PBE0 gives trigonal FePO₄ (ε_biax = -0.5% in the (11-20) plane) (remark: not the ground state) a theoretical bandgap of 4.79 eV. DFT (LDA) gives MnMoB₂ in I4₁md a theoretical bandgap of 0.00 eV.